Crystal & System & Functional & Remark & Initial-state Ga 1s binding-energy shift (relative to its element's mean in the defect-free film) [eV] & Initial-state Ga 1s binding-energy shift (relative to the same atom without the defect) [eV] \\
\hline
a-InGaZnO4 (cooling rate 3 K/ps) & Ga atom (bonded to 4 O; 2.87 Å from the defect) at an O vacancy (charge +2; the missing O was bonded to 1 In, 1 Ga and 2 Zn; nearest metals Zn at 2.1 Å, Zn at 2.2 Å, Ga at 2.2 Å, In at 2.3 Å and Ga at 2.9 Å) & r2SCAN & not checked against measurements; a learned potential made the glass; without the cell's charged background, about 0.2 eV higher per unit of positive charge; with the core hole its sign may differ & -0.34 & 0.04 \\